Simulation summary

r²SCAN run on NbSe2Sn (R-3m) finished: energy of formation = -0.65 eV per atom
r²SCAN run on CrCuNaS3 (P21/m) finished: energy of formation = -0.87 eV per atom
r²SCAN run on Ba2Ga3GePt4 (P-4m2) finished: energy of formation = -0.85 eV per atom
r²SCAN run on YPtSi (Pnma) finished: energy of formation = -1.28 eV per atom
r²SCAN run on B2MoW (Pmc21) finished: energy of formation = -0.42 eV per atom
r²SCAN run on Ir4Sc5Si10 (P4/mbm) finished: energy of formation = -0.90 eV per atom
r²SCAN run on K2O12Os3W (Cm) finished: energy of formation = -1.58 eV per atom
r²SCAN run on BCoTa (P21/m) finished: energy of formation = -0.59 eV per atom
r2SCAN+rVV10 run on Sr(H2S)(SH)2 (Pmc21) finished: energy of formation = -0.76 eV per atom
r²SCAN run on La2In3Ga (Fmmm) finished: energy of formation = -0.67 eV per atom
r²SCAN run on Fe3Zr (P63/mmc) finished: energy of formation = -0.13 eV per atom
r²SCAN run on AuBa3Si2 (P21/c) finished: energy of formation = -0.53 eV per atom
r²SCAN run on Fe4ScZn (F-43m) finished: energy of formation = -0.03 eV per atom
r2SCAN+rVV10 run on Br8Cs2Sr3 (C2/m) finished: energy of formation = -2.27 eV per atom
r²SCAN run on Y2Rh4ZnGa3 (P-4m2) finished: energy of formation = -0.82 eV per atom
r²SCAN run on Li3PuS6Y2 (C2/m) finished: energy of formation = -2.05 eV per atom